DFT results

When Co2Mn3Cr3O16 [Cm] is calculated with r2SCAN+U, the Co 3d electron count per atom (filled states) is 7.0, the DOS-weighted average of E − E_F over occupied Co 3d states is -3.08 eV, the Mn 3d electron count per atom (filled states) is 4.8, the DOS-weighted average of E − E_F over occupied Mn 3d states is -4.26 eV, the Cr 3d electron count per atom (filled states) is 3.9 and the DOS-weighted average of E − E_F over occupied Cr 3d states is -3.28 eV. When BaAg3In2 [P6/mmm] is calculated with r²SCAN, the Im ε_inter at ħω = 0.5 eV is 78, the Im ε_inter at ħω = 0.75 eV is 33, the Im ε_inter at ħω = 1 eV is 22, the Im ε_inter at ħω = 1.25 eV is 23, the Im ε_inter at ħω = 1.5 eV is 19 and the Im ε_inter at ħω = 2 eV is 18. When ThB4 [P4/mbm] is calculated with r²SCAN, the compression modulus is 204 GPa. We ran r²SCAN on KMo2O6F [C2/c] and found that its E_above_hull is 19 meV atom⁻¹, its E_coh is 5.27 eV/atom and its density is 4.18 g cm⁻³. We ran r²SCAN on Au4In2Ga [Cmcm] and found that its Au–Ga nearest-neighbor distance is 2.57 angstrom, its shortest Au–Au distance is 2.71 angstrom and its Au–In nearest-neighbor distance is 2.75 angstrom. We ran r²SCAN on CoFeRhO4 [P4_122] and found that its average spin moment m_s per Co site including the moments it induces is 2.84 Bohr magnetons and its average spin moment m_s per Fe site including the moments it induces is 4.82 Bohr magnetons. We ran r²SCAN on Co2Rh5Pt2 [C2/m] and found that its ρ × λ (worst axis) is 10.6 ×10⁻¹⁶ Ω m² and its degree of spin polarization of the current is -22 %. When C14H6CoKN2O8 [I4_1/a] is calculated with r2SCAN+rVV10, the hydrostatic pressure coefficient of the energy gap is 5.2 meV/GPa, the theoretical band-gap deformation potential dE_g/d ln V is -0.12 eV, the theoretical a_V (lowest direct gap) is -0.12 eV and the modulus of hydrostatic compression is 23.2 GPa. We ran r²SCAN on ordered Ba0.5Sr0.5InGe [P-3m1] and found that its formation energy is -0.6 eV/atom. We ran r2SCAN+U on Cs2NaPuF6 [Fm-3m] and found that its saturation magnetization is 0.30 T. We ran r²SCAN on Nb4As3 [Cmcm] and found that its Im ε_inter at ħω = 0.5 eV is 82, its Im ε_inter at ħω = 0.75 eV is 51, its Im ε_inter at ħω = 1 eV is 48, its Im ε_inter at ħω = 1.25 eV is 32, its Im ε_inter at ħω = 1.5 eV is 28 and its Im ε_inter at ħω = 2 eV is 21. We ran r2SCAN+rVV10 on Sr3CaSe4 [P4/mmm] and found that its B/G is 1.50, its longitudinal speed of sound is 4.55 km/s, its transverse elastic wave velocity v_t is 2.70 km/s, its Debye velocity is 2.99 km/s, its Θ_D is 289 K and its theoretical minimum κ_L is 0.58 W/m-K.